Computed values

Calculations on the reaction O-H* + MoOF4 → O-MoOF3* + HF at a full inhibitor layer of (dimethylamino)trimethylsilane (bound by SiMe3(NMe2) + H* → SiC3H9* + C2H7N; 2.8 per nm²) on a-SiO2 with an OH site density of 4.1 sites/nm² (lateral cell area: 1.45 nm²) with rev-vdW-DF2//r²SCAN+rVV10 (remark: not checked against measurements; an unconfirmed saddle; one patch of a glass that a learned potential made; the slab has a lower form) yield a transition-state energy (relative to the separated reactants) of 1.16 eV, an activation barrier (from the adsorbed state) of 1.56 eV and a shift of the transition-state energy by the inhibitor (inhibited less uninhibited surface, each at its best site) of 1.60 eV.
With r²SCAN+rVV10, we obtain for the reaction Ru(tmm)(CO)3 → Ru(tmm)(CO)3* (between the inhibitors; Ru(tmm)(CO)3 = tricarbonyl(trimethylenemethane)ruthenium) at a full inhibitor layer of benzaldehyde (bound by benzaldehyde → C7H5O* + ½ H2; 2.5 per nm²), less one molecule per cell, on pristine Ru(0001) (lateral cell area: 1.57 nm²) (remark: not checked against measurements; the inhibitors move aside, over an unknown barrier; the top may be a constrained point on the way into the layer) a transition-state energy (relative to the separated reactants) of -0.43 eV and an activation barrier (from the adsorbed state) of 0.38 eV.